Compound & Space group & Case & Theory & Remark & Magnetic moment [μB/atom] \\
\hline
NbCo2 & P63/mmc & - & mTASK & - & 1.36 \\
CoCu (11-20) & R-3m & 3.7 Å film & GGA-PBEsol & - & 0.91 \\
Co3Ni3V (0001) & P63/m & 10.0 Å film & r²SCAN+rVV10 & doubtful & 0.73 \\
Fe2Ga2IrRuTi2 & P-4m2 & - & OFR2 & - & 0.07 \\